Calculated properties

Calculations on LuTaS4 (P-4m2) with PBE0 (remark: doubtful: the step to a band edge, which was taken from another method's bands, may not hold here) yield a calculated band-gap energy of 1.09 eV.
With HSE06@PBE, we obtain for AlBN2 (R3m) (at 2.5 GPa) a calculated band-gap energy of 4.46 eV.
Calculations on MgPbGe2N4 (Cm) with HSE06@PBE (remark: doubtful: the k-points may have missed a band edge, or a crossing of bands) yield a calculated band-gap energy of 2.17 eV.
With mBJ, we obtain for Pt2SrPbO6 (P-6m2) (same cell size and shape as BaSrPt2O6) a calculated band-gap energy of 2.12 eV.